First-principles data

* (100)-oriented Ba2InO3Cl surface (P4/nmm, No. 129), slab thickness = 4.2 Å: r²SCAN EA 2.9 eV
* Nb3Co4Ge4 (Immm, No. 71): r²SCAN volume per atom 14 Å^3/atom
* Nb5Si3 (P6_3/mcm, No. 193), Na incorporated on the Nb sublattice (Na_Nb) (8-fold site), 1 out of 20: r²SCAN mean density of states in a window of roughly ±0.4 eV centred on E_F 0.643 states/eV per atom
* ordered W0.25Mo0.75C (Pmn2_1, No. 31): rev-vdW-DF2 mean density of states in a window of roughly ±0.4 eV centred on E_F 0.213 states/eV per atom
* Co6CuAg (Pmm2, No. 25): EAM (force field) B_0 155 GPa
* Pt3AgCu2Al2 (Pmmm, No. 47), Cd incorporated on the Cu sublattice (Cd_Cu), 1 out of 8: PET-OMAD-S (machine-learned potential) energy of substitution 0.6 eV
* IrGeSe, slab model of the (001) surface, film thickness ~14 Å, plane indexed on the ordered lattice, Te replacing the outermost Se atoms: HSE06 (remark: doubtful: this k-mesh is coarse for a metal) workfunction 4.6 eV
* HfPt2Au, slab model of the (110) surface, thickness of about 12 Å, with substitution of the outermost Au by Pd: PBEsol mean density of states in a window of roughly ±0.2 eV centred on E_F 0.342 states/eV per atom
* L21 MnCo2Al, Sn incorporated on the Mn sublattice (Sn_Mn), 1 out of 8: PBEsol energy of substitution 0.7 eV
* VMoF6 (P4/mmm, No. 123): MS1 magnetization M 0.6 μB/atom
* (10-10)-oriented RhNiP surface (P-62m, No. 189), slab thickness = 15.3 Å: r²SCAN surface energy per unit area 1.6 J/m2
* CsCo3O6 (C2/m), (010) surface, 8.4 Å film: r²SCAN surface energy per unit area 1.0 J/m2